Calculated properties

ordered Si₀.₅Ge₀.₅SSe (space group P1)
functional: PBE0
calculated VBM–CBM gap: 3.67 eV

LaRuCoAs₂ (space group I-4m2), on the lattice of SrRuCoAs2
functional: HSE12+SOC
calculated VBM–CBM gap: 0.00 eV

TiFePt₂ (space group Fmmm)
functional: HISS
calculated VBM–CBM gap: 0.00 eV

Cu₂SnO₂ (space group C2/c)
functional: HSE06 hybrid DFT
calculated VBM–CBM gap: 1.34 eV